First-principles data

optB88-vdW//rev-vdW-DF2 run on SiO adsorbate on the Al/Rh-terminated RhAl(110) facet (remark: the same calculation in rev-vdW-DF2 missed its lab check) finished: adsorption energy (negative if bound) = -2.73 eV, formation energy (against H2O(g), SiH4(g) and H2(g)) = -1.51 eV
r2SCAN+rVV10 run on single Cu adatom on hydroxylated α-Al2O3(0001), with 15.3 bridging OH per nm², not reacted with the substrate (remark: this method missed its lab check) finished: binding energy against the free atom (positive if bound) = 1.10 eV
transition-state theory on optB88-vdW//r2SCAN+rVV10 run on AlN(0001) with 75% of the surface Al atoms bearing NH2 and 25% bearing NH3, reaction N-H* + HfI4 → N-HfI3* + HI, 1.00 nm² slab cell, gas phase at 10 Pa (remark: r2SCAN+rVV10 missed its lab check on sticking probabilities; the polar slab has an unscreened field) finished: Arrhenius activation energy of the reaction from the adsorbed state (250 °C) = 0.38 eV, log10 of the rate constant of the reaction from the adsorbed state in s⁻¹ (250 °C) = 9.1, log10 of the reaction probability per collision (250 °C) = 0.0
transition-state theory on rev-vdW-DF2//r2SCAN+rVV10 run on clean ruthenium (0001) surface, tetrakis(dimethylamido)hafnium adsorbed on a full inhibitor layer of pivalic acid (bound by tBuCOOH → C5H9O2* + ½ H2; 3.8 per nm²), less one molecule per cell,, 1.57 nm² of surface per supercell (remark: not checked against measurements; with estimated vibrations) finished: Arrhenius activation energy of molecular desorption (250 °C) = 0.72 eV, log10 of the rate constant of molecular desorption in s⁻¹ (150 °C) = 10.4, log10 of the rate constant of molecular desorption in s⁻¹ (250 °C) = 12.1
harmonic transition-state theory on RPBE//rev-vdW-DF2 run on fragmentation of surface-bound COOH into surface-bound CO and OH on the silicon-terminated (10-11) face of MoSi2 in its hexagonal form finished: log10 of the backward rate constant in s⁻¹ (300 °C, per site at unit coverages) = -5.6
r2SCAN+rVV10 run on SiMe3(OMe) adsorbed on amorphous Si3N4 with 4.3 NH2 and 4.3 NH per nm², coverage 0.86 per nm², intact (remark: one small patch, and a learned potential made the glass; the surface is metastable, as it has a lower form) finished: net Bader charge on the adsorbate = -0.01 e, vacuum level shift on adsorption = -0.11 eV
r2SCAN meta-GGA run on a-InGaZnO4, O atom (bonded to 2 In, 1 Ga and 1 Zn; 2.91 Å from the defect) at an O vacancy (charge 0; the missing O was bonded to 2 In and 1 Zn; nearest metals In at 1.7 Å, In at 2.0 Å, Zn at 2.6 Å, Ga at 3.4 Å and Ga at 3.7 Å) (remark: not checked against measurements; a learned potential made the glass; with the core hole its sign may differ) finished: initial-state O 1s binding-energy shift (relative to its element's mean in the defect-free film) = 0.44 eV, initial-state O 1s binding-energy shift (relative to the same atom without the defect) = 0.28 eV
RPBE ΔSCF on r2SCAN+rVV10 geometries run on adsorbate-free Co(0001), C atom (in CH3; bonded to 3 H, and to 3 Co of the surface; one of 2 alike) of reacted Pt(MeCp)Me3 (split into C7H10Pt (on Co) and 2 × CH3 (on Co)), surface concentration Γ = 1.19 nm⁻² (remark: not checked against measurements; other products may be lower) finished: core-level C 1s binding-energy shift (relative to C bonded to 3 H and Pt in gaseous Pt(MeCp)Me3, after adding the adsorbate-free surface's work function) = -0.79 eV
HSE06-D3//r2SCAN+rVV10 run on GaMe2Cl adsorbed on α-cristobalite SiO2(101) with 4.9 single silanols per nm², adsorbed as the whole molecule, 0.61 per square nanometre (remark: the same calculation in r2SCAN+rVV10 missed its lab check; counts from the monomer, though the vapour can be largely dimers) finished: adsorption energy (negative if bound) = -1.18 eV
ωB97X-D3(BJ) run on the product complex of the gas-phase abstraction RuCl2(CO)3 + H → RuCl(CO)3 + HCl, doublet finished: entropy at 298 K and 1 bar relative to the separated reactants = -85.3 J/(mol K), total Hirshfeld charge on the first reactant's atoms = -0.12 e, net spin population on the first reactant's atoms = 1.00
PBE0-D3(BJ)/SMD//B3LYP-D4 run on acetic acid attack in water that cleaves the Ga–As bond of a Ga(OH)2(H2O)-AsH2 cluster used to model GaAs, pathway with the entering group first bound to the metal, at 1 M etchant with 3 more explicit waters (remark: this method missed its lab check; the change with temperature is unreliable; a lower path may exist; the metal has fewer neighbors than in many solids, so may react far more easily than its film; the metal may hold too few waters; ωB97M-V's barriers on metals are below measured ones) finished: log10 of the Eyring rate per bond in s⁻¹ (80 °C, 1 mol/L of etchant) = 0.0
transition-state theory on optB88-vdW//r2SCAN+rVV10 (no better than guessing on published processes) run on bare Cu(111) surface relative to amorphous SiO2 with 4.1 OH nm⁻², initial uptake of bis(cyclopentadienyl)cobalt after the inhibitor butanethiol (100 Pa; a full layer wherever it stays), gas-phase precursor at a pressure of 10 Pa (remark: r2SCAN+rVV10 missed its lab check on sticking probabilities; first steps on ideal surfaces, not a film's selectivity; one patch of a glass that a learned potential made; the slab has a lower form; this approach missed its lab check on selectivity; uptake on Cu(111) is rough) finished: log10 of the uptake rate on Cu(111) over that on SiO2 (150 °C) = -27.8, log10 of the uptake rate on Cu(111) over that on SiO2 (250 °C) = -23.4
optB88-vdW//rev-vdW-DF2 run on SiOCH(CH2N(CH3)2)(CH3) adsorbed on Ni/Si-terminated NiSi(111) (remark: the same calculation in rev-vdW-DF2 missed its lab check) finished: formation energy (against CH4(g), NH3(g), H2O(g), SiH4(g) and H2(g)) = 1.92 eV
HSE06 on r2SCAN geometries run on 4H-SiC (P63mc) with Sb on 6.25% of the Si sites (3.0×10²¹ cm⁻³), periodic array of neutral dopants, site beside 4 C (quasi-cubic), at the undoped r2SCAN lattice, site symmetry 3m, no spin-orbit coupling (remark: not checked against measurements; another form is close in energy, and other methods may prefer it) finished: number of free electrons per dopant = 1
CCSD(T)//ωB97X-D3(BJ) run on electron-impact dissociative attachment of SiClBr2 gas forming SiBr2 and Cl⁻ (remark: not checked against measurements) finished: thermochemical threshold energy at 0 K = -0.72 eV
LC-ωPBE-D3(BJ)/SMD//B3LYP-D4 with no outer waters run on reaction [Zn(H2O)6]²⁺ + C4H4O5²⁻ ⇌ [Zn(C4H4O5)(H2O)5] + H2O in aqueous solution, ligand, in any protonation state: L-malate (remark: the same calculation in ωB97M-V/SMD missed its lab check; the method's mean absolute error on like measurements is 8.8 log units) finished: log10 of the binding constant at 25 °C = 10.4